Pb₂SnTiO₆ (space group P4mm, #99) by GGA-PBEsol => Debye temperature from elastic constants 359.4 K
Ga3NAs2 (space group P3m1) by DFT-LDA => Debye temperature from elastic constants 341.2 K